{"formula": "SrPbNb₂O₆", "sg": "#225", "case": "Sb replacing Pb (Sb_Pb), 1 in 4", "xc": "GGA-PBEsol", "remark": "doubtful: the cell's symmetry or starting geometry may have kept it from a lower structure", "substitutional energy [eV]": 2.3}
{"formula": "ordered Mg₀.₂₅Zn₀.₇₅O", "sg": "#156", "case": "Ag replacing Mg (Ag_Mg), 1 in 4", "xc": "PW91", "remark": "doubtful: it includes the strain energy of another functional's geometry", "substitutional energy [eV]": 6.5}
{"formula": "Ba₂TiNbO₆", "sg": "#123", "case": "Sr replacing Ba (Sr_Ba), 1 in 6", "xc": "GGA-PBEsol", "remark": "doubtful: it includes the strain energy of another functional's geometry", "substitutional energy [eV]": 0.0}
{"formula": "Ge₂SiN₄", "sg": "#122", "case": "In replacing Ge (In_Ge), 1 in 8", "xc": "GGA-PBEsol", "substitutional energy [eV]": 2.2}